Task: estimate the LAK on r2SCAN geometries result for a Ga atom (neighbours O at 1.85, 1.88, 1.89, 1.97 and 2.04 Å; nearest metal Zn at 2.85 Å; 3.62 Å from the defect) at an O vacancy (charge +1; the missing O was bonded to 2 Ga and 1 Zn; nearest metals Ga at 1.6 Å, Zn at 1.8 Å, Ga at 3.1 Å, Zn at 3.3 Å and Ga at 3.5 Å) in amorphous Ga-Zn oxide (Ga:Zn = 2:1) (remark: not checked against measurements; a learned potential made the glass; the isotropic part lacks core polarization; this form is never the stable one in HSE06).
Answer: isotropic ⁶⁹Ga hyperfine coupling 32.8 MHz, principal ⁶⁹Ga hyperfine value (smallest in size) 30.8 MHz, principal ⁶⁹Ga hyperfine value (middle in size) 32.1 MHz and principal ⁶⁹Ga hyperfine value (largest in size) 35.6 MHz

Q: What does r²SCAN give for a Ga atom (neighbours O at 1.81, 1.86 and 1.88 Å; nearest metal Zn at 2.68 Å; 1.88 Å from the defect) with the most spin in its sphere at an O vacancy holding one H (charge 0; as H on metal; the missing O was bonded to 1 In, 1 Ga and 1 Zn; nearest metals Ga at 1.9 Å, Zn at 1.9 Å, In at 2.5 Å, Ga at 2.6 Å and In at 2.9 Å) in amorphous-phase InGaZnO4 (remark: not checked against measurements; a learned potential made the glass; it may ionize in a larger cell; this method's Ga and In couplings were 30 to 70% too small in two measured radicals; the isotropic part lacks core polarization; this form is never the stable one in HSE06)?
A: The isotropic ⁶⁹Ga hyperfine coupling is 1987 MHz, the principal ⁶⁹Ga hyperfine value (smallest in size) is 1910 MHz, the principal ⁶⁹Ga hyperfine value (middle in size) is 1912 MHz and the principal ⁶⁹Ga hyperfine value (largest in size) is 2139 MHz.

Task: estimate the r2SCAN+rVV10 result for the ligand transfer F* + CF3COOH → CF3COO* + HF, which hands CF3COO to a top Li atom (originally bonded to 5 F) on LiF(100) (periodic surface cell, 1.18 nm² in area) (remark: not checked against measurements).
Answer: adsorption energy before reaction (negative if bound) -0.72 eV

Task: estimate the optB88-vdW on rev-vdW-DF2 geometries result for an ordered monolayer of the carboxylic acid C12H22O2 (R-COOH → RCOO* + H*, R = undec-10-enyl, H* on a surface anion) on bare m-HfO2(001) surface (areal density 3.79 nm⁻², 1-molecule supercell) (remark: this kind of calculation missed its lab check; such changes were mostly too negative; the surface may rebuild to a lower form; includes a rearrangement of the surface).
Answer: change in work function on coating (the step in the vacuum level, with no band bending) -1.61 eV